Relaxed structures from a DFT study of the aqueous cleavage of the Ge-O bond of Ge(OH)F2-OSiH3 (a cluster model of SiGe's oxide) by HF2⁻; 3 further explicit waters

They can include metastable forms and fragments. Learned potentials proposed many of the starting structures.

The reactants' complex (4 F, 1 Ge, 11 H, 5 O and 1 Si atoms, charge -1, singlet), relaxed in B3LYP-D4 in a continuum of water:
22
pbc="F F F"
O 2.407 0.12 0.658
Ge 1.663 1.294 -0.366
F 2.94 2.156 -1.187
F 0.828 2.545 0.521
O 0.504 0.764 -1.561
Si 0.485 -0.16 -2.952
F -2.02 1.451 2.24
F -0.543 0.287 3.536
O 0.763 -1.374 1.927
O -2.104 0.439 -0.228
O -1.233 -2.124 0.197
H 1.734 -0.482 1.158
H 0.835 -1.56 -2.622
H 1.455 0.393 -3.925
H -0.895 -0.075 -3.474
H -1.286 0.877 2.892
H 0.071 -1.692 1.294
H 0.28 -0.783 2.557
H -2.07 0.845 0.672
H -1.308 0.767 -0.682
H -1.598 -1.225 -0.006
H -0.907 -2.465 -0.649

The products' complex (4 F, 1 Ge, 11 H, 5 O and 1 Si atoms, charge -1, singlet), relaxed in B3LYP-D4 in a continuum of water:
22
pbc="F F F"
O -0.242 -0.602 -1.797
Ge -0.593 1.085 -1.128
F -2.213 1.155 -1.973
F 0.229 1.956 -2.5
O 1.381 -2.123 -0.457
Si 2.943 -1.582 -0.363
F -0.977 2.708 -0.337
F 0.962 1.013 -0.179
O -1.553 0.254 0.424
O -0.305 -1.698 1.663
O -2.228 2.291 2.032
H -1.039 -1.005 -2.172
H 3.281 -0.741 -1.537
H 3.174 -0.811 0.884
H 3.825 -2.776 -0.34
H -1.866 0.915 1.103
H -1.052 -0.473 0.915
H -3.175 2.502 2.053
H 0.199 -1.372 2.425
H 0.74 -1.558 -0.997
H 0.376 -1.95 0.992
H -1.866 2.812 1.287

An intermediate (4 F, 1 Ge, 11 H, 5 O and 1 Si atoms, charge -1, singlet), relaxed in B3LYP-D4 in a continuum of water:
22
pbc="F F F"
O -0.186 -1.21 -0.072
Ge 0.247 0.031 1.429
F 1.952 0.148 0.807
F 0.636 1.092 2.854
O -0.271 1.438 0.347
Si -1.781 2.046 0.115
F 0.73 -1.465 2.396
F -1.47 -0.209 2.016
O 0.47 -3.652 0.8
O 1.476 1.964 -1.689
O 0.932 -0.614 -2.362
H 0.015 -2.167 0.128
H -2.358 2.613 1.36
H -1.645 3.142 -0.879
H -2.721 1.035 -0.431
H -0.283 -4.234 0.988
H 0.633 -3.166 1.633
H 0.292 -0.654 -3.089
H 1.05 2.644 -2.232
H 0.246 -0.984 -0.96
H 0.884 1.853 -0.904
H 1.153 0.348 -2.256

An intermediate (4 F, 1 Ge, 11 H, 5 O and 1 Si atoms, charge -1, singlet), relaxed in B3LYP-D4 in a continuum of water:
22
pbc="F F F"
O 0.393 -1.476 0.874
Ge -0.71 0.054 1.058
F 0.285 0.526 2.507
F -1.702 1.582 1.239
O -1.562 -0.365 -0.536
Si -3.014 0.182 -1.083
F 2.719 -1.492 1.296
F -1.896 -0.859 2.099
O 0.5 -0.149 -2.363
O 3.049 1.158 1.002
O 0.607 1.151 -0.008
H 1.661 -1.479 1.096
H -4.08 0.075 -0.055
H -2.941 1.591 -1.548
H -3.386 -0.668 -2.243
H 3.105 0.183 1.133
H -0.298 -0.496 -1.906
H 3.712 1.366 0.326
H 1.53 1.201 0.393
H 0.195 -1.948 0.051
H 0.72 0.765 -0.92
H 1.112 -0.9 -2.413

An intermediate (4 F, 1 Ge, 11 H, 5 O and 1 Si atoms, charge -1, singlet), relaxed in B3LYP-D4 in a continuum of water:
22
pbc="F F F"
O 0.629 -1.499 -1.111
Ge 0.38 0.116 -1.83
F -1.212 -0.433 -2.53
F 0.926 0.478 -3.489
O -0.455 1.421 -0.913
Si 0.211 2.66 -0.028
F 2.018 0.728 -1.238
F 0.137 -1.805 2.617
O 2.371 -1.697 0.991
O -2.728 0.301 0.303
O -1.317 -1.974 0.733
H 1.373 -1.505 -0.454
H -0.942 3.447 0.472
H 0.985 2.154 1.13
H 1.068 3.528 -0.867
H 2.89 -0.898 1.168
H 1.666 -1.698 1.674
H -0.673 -1.893 -0.018
H -2.894 0.83 1.098
H -2.004 0.77 -0.169
H -1.89 -1.164 0.649
H -0.538 -1.867 1.811

An intermediate (4 F, 1 Ge, 11 H, 5 O and 1 Si atoms, charge -1, singlet), relaxed in B3LYP-D4 in a continuum of water:
22
pbc="F F F"
O -1.777 -0.507 0.619
Ge -0.184 -0.94 1.472
F -0.468 -2.748 1.259
F 1.406 -1.34 2.318
O 0.761 -0.845 -0.166
Si 2.272 -1.458 -0.436
F 0.191 0.869 1.802
F -1.042 -0.998 3.102
O 0.183 2.826 0.016
O 0.026 0.981 -1.763
O -2.434 0.306 -1.801
H -2.494 -0.524 1.27
H 2.385 -2.877 -0.025
H 3.334 -0.667 0.233
H 2.494 -1.37 -1.903
H 0.222 2.169 0.755
H 1.03 3.297 0.04
H -2.299 -0.027 -0.865
H 0.099 1.803 -1.157
H 0.333 0.205 -1.143
H -0.978 0.803 -1.898
H -3.059 1.043 -1.73

An intermediate (4 F, 1 Ge, 11 H, 5 O and 1 Si atoms, charge -1, singlet), relaxed in B3LYP-D4 in a continuum of water:
22
pbc="F F F"
O 1.719 0.369 -1.192
Ge 1.626 0.2 0.644
F 3.143 1.165 0.93
F 0.565 1.697 0.69
O -0.032 -0.931 0.472
Si -0.1 -2.599 0.689
F 1.4 0.025 2.443
F 2.528 -1.397 0.619
O -1.994 0.11 -0.655
O -2.052 2.278 1.023
O -0.438 0.926 -2.703
H 2.214 -0.377 -1.564
H 0.473 -2.95 2.002
H -1.542 -2.936 0.649
H 0.602 -3.305 -0.404
H -0.432 1.879 -2.88
H -0.874 -0.476 0
H 0.386 0.752 -2.172
H -2.361 2.065 1.917
H -2.194 0.895 -0.089
H -1.082 2.134 1.048
H -1.553 0.477 -1.468

An intermediate (4 F, 1 Ge, 11 H, 5 O and 1 Si atoms, charge -1, singlet), relaxed in B3LYP-D4 in a continuum of water:
22
pbc="F F F"
O 1.376 0.125 0.083
Ge -0.15 0.489 0.993
F 0.508 2.154 1.366
F -0.828 -1.198 0.586
O -0.24 0.118 2.74
Si -0.76 -1.241 3.524
F 2.192 1.881 -1.366
F -0.384 -0.287 -3.409
O -0.405 1.877 -2.351
O 1.254 -1.799 -1.79
O -1.522 1.264 0.103
H 0.641 -1.358 -2.416
H -2.188 -1.531 3.242
H 0.06 -2.428 3.179
H -0.608 -0.96 4.973
H 0.528 2.047 -2.096
H -0.877 1.757 -1.488
H -0.402 0.643 -2.96
H 0.8 -2.615 -1.528
H 1.293 -0.671 -0.513
H 1.877 1.149 -0.725
H -2.167 0.583 -0.149

An intermediate (4 F, 1 Ge, 11 H, 5 O and 1 Si atoms, charge -1, singlet), relaxed in B3LYP-D4 in a continuum of water:
22
pbc="F F F"
O 1.181 2.337 1.628
Ge -0.149 1.494 0.786
F 0.083 2.56 -0.669
F -0.325 0.255 2.145
O -1.846 2.013 0.953
Si -3.044 1.515 1.976
F 1.884 -2.114 -3.352
F 1.8 -3.504 -1.543
O 0.789 -2.244 0.515
O 1.115 0.293 -2.663
O 0.158 0.051 -0.335
H 1.333 1.933 2.498
H -4.238 2.327 1.638
H -3.365 0.079 1.783
H -2.685 1.75 3.396
H 1.845 -2.815 -2.454
H 0.01 -2.737 0.816
H 1.156 -2.76 -0.253
H 1.435 -0.604 -2.951
H 1.897 0.867 -2.677
H 0.4 -0.885 0.048
H 0.563 0.189 -1.284
